Computed values

GGA-PBEsol predicts that RuCu7 (P4/mmm) has an elastic constant C33 of 211.0 GPa, an elastic constant C44 of 96.18 GPa, a Poisson's ratio (Hill average) of 0.369, a longitudinal speed of sound in a polycrystal of 5.120 km/s, a transverse speed of sound in a polycrystal of 2.335 km/s and an elastic Debye temperature of 345.5 K.